According to r²SCAN+rVV10, orthorhombic TiO(SeO$_3$) in #19 has a K$_0$ of 47 GPa.
According to r²SCAN+rVV10, monoclinic GeVO$_4$F in #11 has a K$_0$ of 77 GPa.